## free-standing (100) slab of antipolar orthorhombic (Pbca) HfO₂ with 5 cation layers, indexed on a 10.0 × 5.2 × 5.0 Å cell, bare
r2SCAN+rVV10 results
remark: not checked against measurements
mean bond length in cation layer 1 (counted from the face with the higher vacuum level): 2.075 Å
mean bond length in cation layer 2 (counted from the face with the higher vacuum level): 2.129 Å
mean bond length in cation layer 3 (counted from the face with the higher vacuum level): 2.133 Å
mean bond length in cation layer 4 (counted from the face with the higher vacuum level): 2.137 Å
mean bond length in cation layer 5 (counted from the face with the higher vacuum level): 2.056 Å

## a free-standing (111) film of 5 cation layers cut from polar orthorhombic (Pca21) ZrO2, polar axis c, 1×2 cell, with 3 × (OH⁻ added on the positive face and H⁺ added on the negative face) per 92 Å² cell
r2SCAN+rVV10 results
remark: not checked against measurements
mean bond length in cation layer 1 (counted from the polarization's positive face): 2.132 Å
mean bond length in cation layer 2 (counted from the polarization's positive face): 2.168 Å
mean bond length in cation layer 3 (counted from the polarization's positive face): 2.150 Å
mean bond length in cation layer 4 (counted from the polarization's positive face): 2.147 Å
mean bond length in cation layer 5 (counted from the polarization's positive face): 2.126 Å

## freestanding (100)-oriented rutile TiO₂ (P42/mnm) film 6 cation layers thick, at +2% biaxial strain, bare
r2SCAN+rVV10 results
remark: not checked against measurements
mean bond length in cation layer 1 (counted from the surface, mean of both faces): 1.884 Å
mean bond length in cation layer 2 (counted from the surface, mean of both faces): 1.944 Å
mean bond length in cation layer 3 (counted from the surface, mean of both faces): 1.957 Å

## free-standing (11-20) film of 4 cation layers cut from hexagonal (P-3m1) La2O3, indexed on a 3.9 × 3.9 × 6.1 Å cell, bare
r2SCAN+rVV10 results
remark: not checked against measurements
mean bond length in cation layer 1 (counted from the surface, mean of both faces): 2.322 Å
mean bond length in cation layer 2 (counted from the surface, mean of both faces): 2.465 Å

## isolated slab with 4 metal-atom layers built from bulk ferroelectric Pca21 Hf₀.₅Zr₀.₅O₂ in the (100) orientation, polar axis c, Hf and Zr in alternate planes, bare
r2SCAN+rVV10 results
remark: not checked against measurements; it may have no barrier to the lower form; only metastable
mean bond length in cation layer 1 (counted from the polarization's positive face): 2.044 Å
mean bond length in cation layer 2 (counted from the polarization's positive face): 2.093 Å
mean bond length in cation layer 3 (counted from the polarization's positive face): 2.093 Å
mean bond length in cation layer 4 (counted from the polarization's positive face): 2.042 Å